Relaxed structures from a DFT study of the etch step (*Ge)2(*GeH)Ge(NH2) + H2O(g) → (*Ge)2Ge(NH2)(OH) + *GeH2 (H2O breaking the Ge-Ge dimer bond) on Ge(100)-(2×1), with one H on each dimer atom

They can include metastable forms, forms that only their symmetry keeps from distorting, and reference structures, such as a clean host or a free molecule. Many lattices were held, and may come from another functional. Learned potentials proposed many of the starting structures, and made any amorphous part.

A slab (56 Ge, 27 H, 1 N and 1 O atoms), relaxed in r2SCAN+rVV10 with the first 32 atoms held:
85
Lattice="11.3135 0 0 0 11.3135 0 0 0 25" pbc="T T F"
H 3.677 0.849 6.007
H 9.331 0.846 6
H 4.808 1.98 6.007
H 10.467 1.982 6
H 0.846 3.674 6
H 6.505 3.677 6.007
H 1.982 4.811 6
H 7.637 4.808 6.007
H 3.674 6.503 6
H 9.334 6.505 6.007
H 4.811 7.639 6
H 10.465 7.637 6.007
H 0.849 9.334 6.007
H 6.503 9.331 6
H 1.98 10.465 6.007
H 7.639 10.467 6
Ge 2.828 0 6.937
Ge 8.485 0 6.937
Ge 0 2.828 6.937
Ge 5.657 2.828 6.937
Ge 2.828 5.657 6.937
Ge 8.485 5.657 6.937
Ge 0 8.485 6.937
Ge 5.657 8.485 6.937
Ge 1.414 1.414 8.352
Ge 7.071 1.414 8.352
Ge 4.243 4.243 8.352
Ge 9.899 4.243 8.352
Ge 1.414 7.071 8.352
Ge 7.071 7.071 8.352
Ge 4.243 9.899 8.352
Ge 9.899 9.899 8.352
Ge 11.293 0.02 9.762
Ge 2.83 2.845 9.764
Ge 8.516 2.797 9.764
Ge 0.006 5.642 9.759
Ge 5.63 5.684 9.766
Ge 2.852 8.461 9.764
Ge 8.468 8.485 9.764
Ge 5.671 11.309 9.759
Ge 4.272 1.436 11.138
Ge 7.074 4.241 11.084
Ge 9.877 7.042 11.136
Ge 1.415 9.897 11.093
Ge 1.425 4.254 11.212
Ge 7.058 9.89 11.212
Ge 9.904 1.408 11.268
Ge 4.24 7.074 11.274
Ge 2.833 0.003 12.462
Ge 5.704 2.867 12.522
Ge 8.446 5.611 12.522
Ge 11.308 8.48 12.462
Ge 0.045 2.851 12.678
Ge 2.799 5.653 12.708
Ge 5.661 8.515 12.707
Ge 8.463 11.269 12.678
Ge 1.493 1.343 14.003
Ge 7.011 1.435 14.016
Ge 4.275 4.166 14.022
Ge 9.877 4.301 14.016
Ge 7.145 7.039 14.022
Ge 1.33 7.159 14.028
Ge 9.967 9.82 14.004
Ge 4.152 9.979 14.028
Ge 0.515 10.797 15.249
Ge 5.125 0.524 15.295
Ge 3.35 2.288 15.292
Ge 8.683 2.629 15.325
Ge 10.785 6.188 15.296
Ge 9.022 7.965 15.294
Ge 2.279 9.031 15.288
Ge 5.606 5.707 15.376
H 9.736 1.575 15.713
N 4.389 6.922 16.062
H 3.705 6.449 16.649
H 5.504 0.151 16.748
H 2.97 2.667 16.743
H 8.172 3.141 16.686
H 6.994 4.325 16.697
H 11.16 5.808 16.748
H 4.857 7.6 16.659
H 8.643 8.347 16.743
H 0.123 11.189 16.693
H 2.546 8.766 16.786
O 6.322 5 16.862

A slab (56 Ge, 27 H, 1 N and 1 O atoms), relaxed in r2SCAN+rVV10 with the first 32 atoms held:
85
Lattice="11.3135 0 0 0 11.3135 0 0 0 25" pbc="T T F"
H 3.677 0.849 6.007
H 9.331 0.846 6
H 4.808 1.98 6.007
H 10.467 1.982 6
H 0.846 3.674 6
H 6.505 3.677 6.007
H 1.982 4.811 6
H 7.637 4.808 6.007
H 3.674 6.503 6
H 9.334 6.505 6.007
H 4.811 7.639 6
H 10.465 7.637 6.007
H 0.849 9.334 6.007
H 6.503 9.331 6
H 1.98 10.465 6.007
H 7.639 10.467 6
Ge 2.828 0 6.937
Ge 8.485 0 6.937
Ge 0 2.828 6.937
Ge 5.657 2.828 6.937
Ge 2.828 5.657 6.937
Ge 8.485 5.657 6.937
Ge 0 8.485 6.937
Ge 5.657 8.485 6.937
Ge 1.414 1.414 8.352
Ge 7.071 1.414 8.352
Ge 4.243 4.243 8.352
Ge 9.899 4.243 8.352
Ge 1.414 7.071 8.352
Ge 7.071 7.071 8.352
Ge 4.243 9.899 8.352
Ge 9.899 9.899 8.352
Ge 5.671 -0.001 9.757
Ge 11.289 0.024 9.764
Ge 2.832 2.842 9.766
Ge 8.517 2.797 9.767
Ge 0.005 5.64 9.761
Ge 5.633 5.68 9.765
Ge 2.852 8.461 9.76
Ge 8.473 8.48 9.766
Ge 4.279 1.441 11.144
Ge 7.075 4.241 11.089
Ge 9.873 7.03 11.147
Ge 1.414 9.897 11.087
Ge 1.415 4.24 11.211
Ge 7.071 9.902 11.201
Ge 9.903 1.411 11.279
Ge 4.239 7.073 11.264
Ge 2.827 0.009 12.453
Ge 5.712 2.871 12.538
Ge 8.438 5.604 12.543
Ge 11.306 8.48 12.457
Ge 0.028 2.861 12.697
Ge 2.792 5.647 12.689
Ge 5.662 8.531 12.675
Ge 8.454 11.28 12.69
Ge 1.494 1.343 14.005
Ge 4.263 4.176 14.018
Ge 1.32 7.143 14.015
Ge 7.125 7.071 14.005
Ge 9.966 9.815 14.005
Ge 4.162 9.988 14.004
Ge 7.027 1.457 14.052
Ge 9.848 4.285 14.063
Ge 5.126 0.525 15.289
Ge 3.351 2.289 15.29
Ge 10.773 6.188 15.301
Ge 9.012 7.963 15.29
Ge 2.286 9.029 15.253
Ge 0.519 10.79 15.253
H 9.851 1.443 15.38
Ge 8.76 2.544 15.378
Ge 5.665 5.661 15.354
O 6.883 4.745 16.318
H 3.644 6.555 16.391
H 5.479 0.133 16.744
H 2.971 2.664 16.741
N 4.616 6.438 16.658
H 8.63 8.351 16.738
H 2.645 8.681 16.72
H 0.163 11.146 16.715
H 8.459 2.821 16.847
H 11.162 5.84 16.757
H 4.954 7.333 16.997
H 6.491 4.502 17.167

A slab (56 Ge, 27 H, 1 N and 1 O atoms), relaxed in r2SCAN+rVV10 with the first 32 atoms held:
85
Lattice="11.3135 0 0 0 11.3135 0 0 0 25" pbc="T T F"
H 3.677 0.849 6.007
H 9.331 0.846 6
H 4.808 1.98 6.007
H 10.467 1.982 6
H 0.846 3.674 6
H 6.505 3.677 6.007
H 1.982 4.811 6
H 7.637 4.808 6.007
H 3.674 6.503 6
H 9.334 6.505 6.007
H 4.811 7.639 6
H 10.465 7.637 6.007
H 0.849 9.334 6.007
H 6.503 9.331 6
H 1.98 10.465 6.007
H 7.639 10.467 6
Ge 2.828 0 6.937
Ge 8.485 0 6.937
Ge 0 2.828 6.937
Ge 5.657 2.828 6.937
Ge 2.828 5.657 6.937
Ge 8.485 5.657 6.937
Ge 0 8.485 6.937
Ge 5.657 8.485 6.937
Ge 1.414 1.414 8.352
Ge 7.071 1.414 8.352
Ge 4.243 4.243 8.352
Ge 9.899 4.243 8.352
Ge 1.414 7.071 8.352
Ge 7.071 7.071 8.352
Ge 4.243 9.899 8.352
Ge 9.899 9.899 8.352
Ge 11.29 0.023 9.765
Ge 2.831 2.842 9.767
Ge 8.517 2.797 9.764
Ge 0.008 5.64 9.758
Ge 5.63 5.684 9.765
Ge 2.852 8.461 9.763
Ge 8.473 8.481 9.767
Ge 5.672 11.308 9.757
Ge 4.275 1.432 11.139
Ge 7.076 4.241 11.085
Ge 9.882 7.034 11.142
Ge 1.414 9.897 11.091
Ge 1.417 4.246 11.212
Ge 7.066 9.897 11.206
Ge 9.902 1.41 11.275
Ge 4.238 7.073 11.27
Ge 2.832 0.001 12.462
Ge 5.714 2.859 12.522
Ge 8.45 5.604 12.529
Ge 11.311 8.48 12.464
Ge 0.03 2.861 12.691
Ge 2.789 5.651 12.699
Ge 5.659 8.529 12.688
Ge 8.457 11.274 12.687
Ge 1.487 1.34 13.999
Ge 7.027 1.452 14.041
Ge 4.267 4.161 13.998
Ge 7.147 7.066 13.994
Ge 1.328 7.153 14.029
Ge 9.97 9.82 14.007
Ge 4.156 9.978 14.025
Ge 9.855 4.289 14.053
Ge 5.129 0.525 15.288
Ge 3.35 2.284 15.28
Ge 5.651 5.68 15.3
Ge 10.779 6.187 15.3
Ge 9.02 7.965 15.293
Ge 2.288 9.023 15.286
Ge 0.523 10.789 15.254
Ge 8.739 2.57 15.371
H 9.823 1.474 15.474
N 4.462 6.789 16.186
O 6.757 4.855 16.472
H 5.486 0.155 16.749
H 2.978 2.677 16.733
H 3.709 6.298 16.658
H 8.628 8.348 16.739
H 0.143 11.173 16.704
H 8.366 2.924 16.808
H 11.159 5.829 16.757
H 2.583 8.734 16.774
H 4.905 7.409 16.857
H 6.283 4.252 17.056

A slab (56 Ge, 27 H, 1 N and 1 O atoms), relaxed in r2SCAN+rVV10 with the first 32 atoms held:
85
Lattice="11.3135 0 0 0 11.3135 0 0 0 25" pbc="T T F"
H 3.677 0.848 6.007
H 9.331 0.846 6
H 4.808 1.98 6.007
H 10.467 1.982 6
H 0.846 3.674 6
H 6.505 3.677 6.007
H 1.982 4.811 6
H 7.637 4.808 6.007
H 3.674 6.503 6
H 9.334 6.505 6.007
H 4.811 7.639 6
H 10.465 7.637 6.007
H 0.848 9.334 6.007
H 6.503 9.331 6
H 1.98 10.465 6.007
H 7.639 10.467 6
Ge 2.828 0 6.937
Ge 8.485 0 6.937
Ge 0 2.828 6.937
Ge 5.657 2.828 6.937
Ge 2.828 5.657 6.937
Ge 8.485 5.657 6.937
Ge 0 8.485 6.937
Ge 5.657 8.485 6.937
Ge 1.414 1.414 8.352
Ge 7.071 1.414 8.352
Ge 4.243 4.243 8.352
Ge 9.899 4.243 8.352
Ge 1.414 7.071 8.352
Ge 7.071 7.071 8.352
Ge 4.243 9.899 8.352
Ge 9.899 9.899 8.352
Ge 11.289 0.024 9.766
Ge 2.832 2.841 9.766
Ge 8.515 2.798 9.768
Ge 0.005 5.64 9.761
Ge 5.634 5.679 9.768
Ge 2.852 8.46 9.761
Ge 8.474 8.479 9.767
Ge 5.673 11.31 9.759
Ge 4.28 1.44 11.144
Ge 7.075 4.241 11.096
Ge 9.874 7.03 11.148
Ge 1.414 9.897 11.09
Ge 1.414 4.24 11.21
Ge 7.073 9.9 11.205
Ge 9.902 1.412 11.279
Ge 4.239 7.073 11.266
Ge 2.829 0.009 12.455
Ge 5.709 2.871 12.543
Ge 8.44 5.605 12.548
Ge 11.305 8.482 12.46
Ge 0.025 2.863 12.698
Ge 2.787 5.649 12.689
Ge 5.661 8.532 12.678
Ge 8.453 11.282 12.695
Ge 1.491 1.344 14.003
Ge 4.254 4.177 14.018
Ge 1.32 7.149 14.019
Ge 7.124 7.07 14.008
Ge 9.966 9.817 14.008
Ge 4.163 9.992 14.009
Ge 7.025 1.458 14.059
Ge 9.849 4.288 14.069
Ge 5.122 0.531 15.297
Ge 3.343 2.292 15.294
Ge 5.657 5.661 15.349
Ge 10.776 6.19 15.307
Ge 9.01 7.966 15.295
Ge 2.285 9.035 15.258
Ge 0.517 10.794 15.255
H 9.851 1.448 15.385
Ge 8.759 2.548 15.382
O 6.855 4.722 16.316
H 3.636 6.536 16.403
N 4.617 6.46 16.648
H 2.957 2.673 16.744
H 8.625 8.359 16.741
H 2.639 8.689 16.727
H 0.162 11.154 16.716
H 5.475 0.136 16.752
H 8.46 2.829 16.849
H 11.167 5.839 16.763
H 4.935 7.377 16.945
H 6.477 4.536 17.185
